Computed values

When tetrakis(dimethylamido)hafnium adsorbed on a full inhibitor layer of 3-hexyne (bound by hexyne → C6H9* + ½ H2; 3.4 per nm²) on bare (110) face of tungsten (supercell area of 1.48 nm²) is calculated with transition-state theory on optB88-vdW//r2SCAN+rVV10 (remark: not checked against measurements; with estimated vibrations), the lg(k_des/s⁻¹), molecular desorption, T = 150 °C is 9.5, the lg(k_des/s⁻¹), molecular desorption, T = 250 °C is 11.4 and the lg(k_des/s⁻¹), molecular desorption, T = 350 °C is 12.6.
We ran transition-state theory on HSE06-D3(BJ)//r2SCAN+rVV10 on tricarbonyl(cycloheptatriene)molybdenum adsorbed on a full inhibitor layer of aniline (bound by aniline + OH* → C6H6N* + H2O; 4.5 per nm²) on amorphous Al2O3 with 7.2 OH/nm² (supercell area of 1.11 nm²) (remark: not checked against measurements; one patch of a glass that a learned potential made; the slab has a lower form; with estimated vibrations) and found that its lg(k_des/s⁻¹), molecular desorption, T = 150 °C is 11.8 and its lg(k_des/s⁻¹), molecular desorption, T = 250 °C is 13.0.
When MoO2Cl2 adsorbed on a full inhibitor layer of butyltrihydroxysilane (bound by Si(nBu)(OH)3 + NH2* → SiC4H11O3* + NH3; 3.4 per nm²) on a-Si3N4 with an areal density of 4.3 per nm² for NH2 and 4.3 per nm² for NH (supercell area of 1.16 nm²) is calculated with transition-state theory on optB88-vdW//r2SCAN+rVV10 (remark: not checked against measurements; one patch of a glass that a learned potential made; the slab has a lower form; with estimated vibrations), the lg(k_des/s⁻¹), molecular desorption, T = 250 °C is 12.4.
When TiBr4 adsorbed on Si(100)-(2×1), with one H on each dimer atom (1.18 nm² cell) is calculated with transition-state theory on optB88-vdW//r2SCAN+rVV10 (remark: not checked against measurements), the lg(k_des/s⁻¹), molecular desorption, T = 150 °C is 11.7 and the lg(k_des/s⁻¹), molecular desorption, T = 250 °C is 12.7.
We ran transition-state theory on ωB97M-V//r2SCAN+rVV10 on MoO2Cl2 adsorbed on a full inhibitor layer of hexamethyldisilazane (bound by SiMe3(NHSiMe3) + H* → SiC3H9* + SiC3H11N; 2.8 per nm²), less one molecule per cell, on amorphous SiO2 with 4.1 OH/nm² (supercell area of 1.45 nm²) (remark: not checked against measurements; one patch of a glass that a learned potential made; the slab has a lower form; with estimated vibrations) and found that its lg(k_des/s⁻¹), molecular desorption, T = 250 °C is 12.5.
When dicarbonyl(cyclopentadienyl)(ethyl)ruthenium adsorbed on AlN(0001), with NH2 on three in four of the top Al atoms and NH3 on the rest (1.00 nm² cell) is calculated with transition-state theory on rev-vdW-DF2//r2SCAN+rVV10 (remark: not checked against measurements; the polar slab has an unscreened field), the lg(k_des/s⁻¹), molecular desorption, T = 150 °C is 12.7.
We ran transition-state theory on optB88-vdW//r2SCAN+rVV10 on pentakis(dimethylamido)tantalum adsorbed on a full inhibitor layer of butanethiol (bound by BuSH → C4H9S* + ½ H2; 5.7 per nm²), less one molecule per cell, on bare (0001) face of ruthenium (supercell area of 1.57 nm²) (remark: not checked against measurements; with estimated vibrations) and found that its lg(k_des/s⁻¹), molecular desorption, T = 150 °C is 9.4, its lg(k_des/s⁻¹), molecular desorption, T = 250 °C is 11.4 and its lg(k_des/s⁻¹), molecular desorption, T = 350 °C is 12.7.
We ran transition-state theory on r2SCAN+rVV10 on bis(tert-butylimido)bis(dimethylamido)molybdenum adsorbed on a full inhibitor layer of ethanol (bound by EtOH → C2H5O* + ½ H2; 5.9 per nm²) on bare (110) face of molybdenum (supercell area of 1.54 nm²) (remark: not checked against measurements; with estimated vibrations) and found that its lg(k_des/s⁻¹), molecular desorption, T = 150 °C is 11.9.
When tricarbonyl(trimethylenemethane)ruthenium adsorbed on a full inhibitor layer of acetylacetone (enol) (bound by Hacac + OH* → C5H7O2* + H2O; 3.3 per nm²), less one molecule per cell, on amorphous HfO2 with 6.7 OH per nm² (1.19 nm² cell) is calculated with transition-state theory on r2SCAN+rVV10 (remark: not checked against measurements; one patch of a glass that a learned potential made; with estimated vibrations), the lg(k_des/s⁻¹), molecular desorption, T = 150 °C is 12.7.
When tetrakis(dimethylamido)hafnium adsorbed on a full inhibitor layer of aniline (bound by aniline → aniline*; 1.8 per nm²) on bare (111) face of platinum (supercell area of 1.67 nm²) is calculated with transition-state theory on rev-vdW-DF2//r2SCAN+rVV10 (remark: not checked against measurements; with estimated vibrations), the lg(k_des/s⁻¹), molecular desorption, T = 150 °C is 10.8.
We ran transition-state theory on optB88-vdW//r2SCAN+rVV10 on tetrakis(dimethylamido)zirconium adsorbed on a full inhibitor layer of butanethiol (bound by BuSH → C4H9S* + ½ H2; 6.1 per nm²) on bare (111) face of copper (supercell area of 1.48 nm²) (remark: not checked against measurements; with estimated vibrations) and found that its lg(k_des/s⁻¹), molecular desorption, T = 150 °C is 12.2.
We ran transition-state theory on optB88-vdW//r2SCAN+rVV10 on (benzene)(1,3-cyclohexadiene)ruthenium adsorbed on a full inhibitor layer of butanethiol (bound by BuSH → C4H9S* + ½ H2; 5.6 per nm²) on bare (100) face of TiN (supercell area of 1.78 nm²) (remark: not checked against measurements; its electronic state is in doubt; the reference layer relaxed to a lower form; with estimated vibrations) and found that its lg(k_des/s⁻¹), molecular desorption, T = 150 °C is 12.0.
When HfCl4 adsorbed on a full inhibitor layer of acetylacetone (enol) (bound by Hacac + OH* → C5H7O2* + H2O; 3.0 per nm²) on hydroxylated (-111) surface of monoclinic ZrO2, with 4.5 bridging OH groups per nm² (supercell area of 1.33 nm²) is calculated with transition-state theory on optB88-vdW//r2SCAN+rVV10 (remark: not checked against measurements; the adsorbed precursor has a lower state, perhaps behind a barrier; with estimated vibrations), the lg(k_des/s⁻¹), molecular desorption, T = 150 °C is 11.9 and the lg(k_des/s⁻¹), molecular desorption, T = 250 °C is 12.8.